DFT results

[r2SCAN] ZrFePt2 (P4/mmm): average interband contribution to Im(ε) in the 800–2500 nm range = 24
[r2SCAN] MgHfO3 (R3c): mh* (ab plane) = 3.1 m0, effective hole mass along the crystallographic c axis = 3.6 m0